DFT results

The (110) facet of Mg2CdS3 (space group Cmc21, orthorhombic) was studied in r²SCAN, where its ionization energy equals 6.72 eV. Within r²SCAN, the (0001) facet of CaBi2Te4 (space group R-3m, rhombohedral) is found to have an ionization energy of 5.76 eV. Within r2SCAN+rVV10, the (11-20) facet of ZnGaPS (space group R3m, rhombohedral) is found to have an ionization energy of 5.89 eV. Within r2SCAN+rVV10, the (110) facet of Tl3NbTe4 (space group I-43m, cubic) is found to have an ionization energy of 5.08 eV. The (33-1) facet of Cd11Pd(CN2)12 (space group C2/m, monoclinic) was studied in r²SCAN, where its ionization energy equals 4.81 eV. Within r²SCAN, the (101) facet of Ba3GeO5 (space group I4/mcm, tetragonal) is found to have an ionization energy of 4.32 eV. The (010) surface of RbNdZnSe3 (space group Cmcm) was studied in r²SCAN (remark: 4f levels left out), where its ionization energy equals 3.59 eV. The (100) facet of SbAsSe3 (space group Pnma, orthorhombic) was studied in r2SCAN+rVV10, where its ionization energy equals 5.29 eV. The (010) facet of K2ZnSe2 (space group Ibam, orthorhombic) was studied in r2SCAN+rVV10, where its ionization energy equals 3.99 eV. Within r2SCAN+rVV10, the (11-1) facet of ZnC6O8N2·2H2O (space group C2/c, monoclinic) is found to have an ionization energy of 6.88 eV. The (0001) surface of ilmenite NaBiO3 (space group R-3) was studied in r2SCAN+rVV10, where its ionization energy equals 6.04 eV. Within r²SCAN, the (10-10) surface of LaSeF (space group P63/mmc) is found to have an ionization energy of 5.24 eV. The (0001) surface of Li2MnN2 (space group P-3m1) was studied in r²SCAN, where its ionization energy equals 2.28 eV. Within r2SCAN+rVV10, the (11-20) surface of HgCdTe2 (space group R3m) is found to have an ionization energy of 5.26 eV. Within r²SCAN, the (110) facet of chalcopyrite CuAlTe2 is found to have an ionization energy of 5.17 eV. Within r2SCAN+rVV10, the (10-1) facet of Sr2SiS4 (space group P21/m, monoclinic) is found to have an ionization energy of 4.71 eV. Within r²SCAN, the (100) facet of β-Ga2O3 is found to have an ionization energy of 7.31 eV. Within r²SCAN, the (001) facet of alpha-Cs2MoO4 (space group Pnma, orthorhombic) is found to have an ionization energy of 5.71 eV. Within r²SCAN, the (010) facet of NaLi2AsO4 (space group Pmn21, orthorhombic) is found to have an ionization energy of 6.48 eV. Within r2SCAN+rVV10, the (100) facet of Cu2GeSe2S (space group Cmc21, orthorhombic) is found to have an ionization energy of 4.94 eV. The (010) facet of brownmillerite Sr2In2O5 (space group Ima2, orthorhombic) was studied in r²SCAN, where its ionization energy equals 5.71 eV. The (102) facet of Zn3BeO4 (space group I-42m, tetragonal) was studied in r²SCAN, where its ionization energy equals 6.34 eV. The (010) facet of GaAl2As3 (space group Cc, monoclinic) was studied in r²SCAN, where its ionization energy equals 5.50 eV. Within r2SCAN+rVV10, the (11-1) facet of CsSH (space group P21/m, monoclinic) is found to have an ionization energy of 4.45 eV.